1. CaNi$_{4}$Ga$_{8}$ intermetallic (C2/m, No. 12), $\mathrm{Pt_{Ni}}$ center, substitution level 1/8: BEEF-vdW (remark: doubtful: it includes the strain energy of another functional's geometry) substitutional energy -0.42 eV
2. PdSe (P42/m), Ge substituting for Se, 1 in 16: r²SCAN-L (remark: doubtful: it includes the strain energy of another functional's geometry) substitutional energy 0.99 eV
3. Mn$_{2}$CoAl intermetallic (F-43m, No. 216), $\mathrm{Sb_{Al}}$ center, 12.5% Sb substitution: r²SCAN total spin moment m$_{s}$ of the cell 66 Bohr magnetons, largest local magnetic moment (spin contribution) 3.725 Bohr magnetons
4. AsP, $\mathrm{Pb_{As}}$ center in a sheet, substitution level 1/16: PBEsol+D3(BJ) (remark: doubtful: a missing or small moment may come from starting with too little spin, or none) calculated largest E$_{g}$ near the Fermi energy 1.253 eV, calculated energy separation between the highest filled and lowest empty states 0.000 eV
5. L12 Cu$_{3}$Pd, $\mathrm{Ta_{Cu}}$ center, substitution level 1/24: r²SCAN+D3(BJ)-ATM substitutional energy -0.25 eV
6. Ge$_{2}$Si$_{3}$C$_{2}$ (Cm, No. 8): HSE electronic density of states near the Fermi level (within about 0.4 eV) 0.098 states/eV per atom
7. Nb$_{4}$Ru$_{5}$Zn intermetallic (P4/mmm, No. 123): r²SCAN+D3(BJ)-ATM enthalpy of formation -0.29 eV/atom
8. InSiTe$_{3}$ (P-31m, No. 162): rVV10 calculated energy separation between the highest filled and lowest empty states 0.156 eV
9. aluminum phosphide AlP$_{3}$ (R-3m, No. 166), (11-20) face, t$_{film}$ = 10.6 Å: r²SCAN mean nearest-neighbour (NN) spacing 2.272 Å, slab thickness d between the centres of the outermost atoms 10.48 Å, separation of the closest pair of atoms 2.202 Å
10. lead iron tantalate (Amm2, No. 38), neutral $\mathrm{V_{O}}$ center (next to 1 Fe and 1 Ta), supercell of 30 atoms: HSE (remark: not the ground state; doubtful: the run may have ended in a false, metastable or unconverged electronic or spin state) calculated largest E$_{g}$ near the Fermi energy 0.732 eV, calculated energy separation between the highest filled and lowest empty states 0.071 eV, total spin moment m$_{s}$ of the cell 13 Bohr magnetons, largest local magnetic moment (spin contribution) 3.888 Bohr magnetons
11. ErRu2Si2 (No. 139), (100)-oriented surface, 6.2 Å thin film: GGA-PBEsol surface energy γ 2.32 J/m²
12. strontium hydride fluoride(101) surface (P4/nmm, No. 129), t$_{film}$ = 13.3 Å: HSE CBM depth below vacuum 1.17 eV
13. Mo2Ir3Co3 (Pm), neutral Co-on-Ir antisite (site 1 of 3), 32-atom cell: optPBE-vdW electronic density of states near the Fermi level (within about 0.4 eV) 0.884 states/eV per atom, spin polarization ratio near the Fermi energy 2.58 %, total spin moment m$_{s}$ of the cell 6.461 Bohr magnetons, largest local magnetic moment (spin contribution) 0.834 Bohr magnetons
14. magnesium nickel oxide Mg$_{2}$NiO$_{3}$ (P-3m1, No. 164), (11-20) face, t$_{film}$ = 8.9 Å: r²SCAN+rVV10 surface energy γ 2.59 J/m²
15. BaCuO2 (P3121), (10-10) surface, 11.4 Å film: HSE WF 3.87 eV
16. Sr$_{2}$Bi$_{3}$ intermetallic (Pnna, No. 52), (001) face, t$_{film}$ = 13.1 Å: r²SCAN+rVV10 (remark: doubtful: it includes the strain energy of another functional's geometry) surface energy γ 0.76 J/m²